1. LuYNiRh in F-43m, (111) surface, no spin: r2SCAN surface energy 1.40 J/m2
2. cubic K$_{2}$NbSbO$_{6}$ in Fm$\bar{3}$m, (211) slab: r2SCAN surface energy 1.08 J/m2
3. trigonal Cr$_{2}$BeSi$_{3}$ in P3$_{1}$12, (10$\bar{1}$0) slab: r2SCAN surface energy 2.01 J/m2
4. Cs12Li5AuTa6O24 in Cm, (010) surface: r2SCAN surface energy 0.42 J/m2
5. orthorhombic SrAl$_{3}$ in Cmcm, (131) slab: r2SCAN surface energy 0.86 J/m2
6. Na2CaTi3W3FeCo5As9 in Cm, (001) surface, no spin: r2SCAN (remark: may be polar) surface energy 0.82 J/m2
7. tetragonal Tm$_{2}$BiO$_{2}$ in I4/mmm, (105) slab: r2SCAN surface energy 1.09 J/m2
8. orthorhombic Zr$_{4}$O$_{5}$N$_{2}$ in Aea2, (100) slab: r2SCAN surface energy 1.48 J/m2
9. RbSbTeSe in P1, (120) surface: r2SCAN+rVV10 surface energy 0.21 J/m2
10. Cd₂GaAsS₂ in Cmc2₁, (010)-oriented surface: r2SCAN+rVV10 surface energy 0.57 J/m2
11. Bi4PdTe3 in R3m, (10-17) surface: r2SCAN+rVV10 surface energy 0.46 J/m2
12. Ca2Ti3O8 in R-3m, (0001) surface: r2SCAN surface energy 1.03 J/m2
13. CaCoO3 in Pnma, (120) surface: r2SCAN surface energy 0.96 J/m2
14. orthorhombic GeSi$_{2}$O$_{6}$ in P2$_{1}$2$_{1}$2$_{1}$, (001) slab: r2SCAN surface energy 1.60 J/m2
15. tetragonal Sr$_{2}$AgHg$_{2}$V$_{3}$O$_{12}$ in I4$_{1}$/acd, (001) slab: r2SCAN (remark: may be polar) surface energy 0.72 J/m2
16. cubic Zr$_{3}$Cu$_{2}$AlN in Fd$\bar{3}$m, (110) slab: PBEsol surface energy 2.12 J/m2
17. hexagonal SnSi in P6$_{3}$mc, (11$\bar{2}$0) slab: r2SCAN surface energy 0.92 J/m2
18. irarsite (IrAsS) in P2$_{1}$3, (201) slab: r2SCAN surface energy 1.84 J/m2
19. trigonal CuIrTe$_{2}$ in P$\bar{3}$m1, (10$\bar{1}$3) slab: PBEsol surface energy 0.68 J/m2
20. monoclinic SOF$_{2}$ in P2$_{1}$/c, (013) slab: r2SCAN+rVV10 surface energy 0.17 J/m2
21. chalcopyrite ZnSiAs$_{2}$, (100) slab: r2SCAN+rVV10 surface energy 1.05 J/m2
22. trigonal Tl$_{3}$InSb$_{2}$Te$_{2}$Se$_{4}$ in P3m1, (0001) slab: r2SCAN surface energy 0.20 J/m2
23. rhombohedral MgTe in R$\bar{3}$m, (01$\bar{1}$5) slab: r2SCAN (remark: may be polar) surface energy 0.62 J/m2
24. tetragonal BaPd$_{5}$Sb$_{4}$ in I$\bar{4}$, (100) slab: PBEsol surface energy 0.68 J/m2
25. cubic BiNi$_{2}$O$_{4}$ in Fd$\bar{3}$m, (311) slab: r2SCAN surface energy 0.60 J/m2
26. type-II clathrate Si in Fd$\bar{3}$m, (311) slab: r2SCAN surface energy 1.21 J/m2 [experiment: Si (diamond, Fd-3m): surface energy 1.38 J/m² (single crystal, (311) face)]
27. tetragonal Zr$_{4}$Ni$_{4}$GaGe$_{2}$As in I$\bar{4}$2m, (211) slab, without spin polarization: r2SCAN (remark: may be polar) surface energy 2.28 J/m2
28. perovskite HoGaO$_{3}$, (120) slab: r2SCAN surface energy 1.60 J/m2
29. monoclinic Bi$_{2}$O$_{5}$ in C2/c, (31$\bar{1}$) slab: r2SCAN+rVV10 surface energy 0.61 J/m2
30. AlGe8As in R3m, (11-26) surface: r2SCAN+rVV10 surface energy 1.25 J/m2
31. monoclinic LiAgSe$_{2}$ in P2$_{1}$/c, (110) slab: r2SCAN+rVV10 (remark: may be polar) surface energy 0.43 J/m2
32. tetragonal NbV$_{2}$Si in P4$_{2}$/mmc, (211) slab: r2SCAN surface energy 2.29 J/m2